DFT results

TiCoAs (Pnma), (010) surface, 5.5 Å film by DFT-PBEsol -> density of states N(E) averaged over approximately E_F ± 0.2 eV 1.187 states/eV per atom
rhombohedral CrWN₂ (R3m), (112̄0)-oriented surface, 8.5 Å film by vdW-DF-cx (remark: not the ground state) -> density of states N(E) averaged over approximately E_F ± 0.2 eV 0.614 states/eV per atom, spin polarization near the Fermi level 14.70 %, maximum site-projected spin moment 3.557 μB
Ca₃Mg₂Zn₂, (100) surface slab, about 11 Å thick (on the ordered crystal's own axes) by DFT-PBEsol -> density of states N(E) averaged over approximately E_F ± 0.2 eV 0.864 states/eV per atom
rhombohedral Co₄Pd (R3̄m), (112̄0)-oriented surface, 6.3 Å film by DFT-HSE06 (remark: doubtful: the cells may be in different spin or electronic states, so their differences needn't come from the stated change) -> density of states N(E) averaged over approximately E_F ± 0.2 eV 0.166 states/eV per atom, spin polarization near the Fermi level 58.20 %, maximum site-projected spin moment 2.268 μB
hexagonal RhAl₃ (P6₃/mmc) by OFR2 -> density of states N(E) averaged over approximately E_F ± 0.2 eV 0.193 states/eV per atom
tetragonal IrNi (I4₁/amd), (001)-oriented surface, 11.2 Å film by DFT (LDA) -> density of states N(E) averaged over approximately E_F ± 0.2 eV 1.523 states/eV per atom
trigonal CaCu₂As₂ (P3̄m1), (112̄0)-oriented surface, 8.0 Å film by DFT (LDA) -> density of states N(E) averaged over approximately E_F ± 0.2 eV 0.609 states/eV per atom
delafossite PdCoO₂ (R3̄m) by DFT-PBEsol -> density of states N(E) averaged over approximately E_F ± 0.2 eV 0.169 states/eV per atom
orthorhombic MgPd₂ (Pnma), (001)-oriented surface, 12.2 Å film by MGGAC (remark: doubtful) -> density of states N(E) averaged over approximately E_F ± 0.2 eV 0.433 states/eV per atom
TiNiAl2, (001) film, about 12 Å thick (on the ordered crystal's own axes) by DFT (LDA) -> density of states N(E) averaged over approximately E_F ± 0.2 eV 0.799 states/eV per atom
tetragonal YMnSiN (P4/nmm) by DFT-PBEsol -> density of states N(E) averaged over approximately E_F ± 0.2 eV 0.483 states/eV per atom, spin polarization near the Fermi level 41.64 %, isotropic shear modulus μ (Hill approximation) 70.52 GPa, polycrystalline Young's modulus (Hill) 184.8 GPa, stiffness matrix element C11 200.4 GPa, stiffness matrix element C12 143.3 GPa
orthorhombic SnGe₃ (Cmcm) by DFT-PBEsol -> density of states N(E) averaged over approximately E_F ± 0.2 eV 0.046 states/eV per atom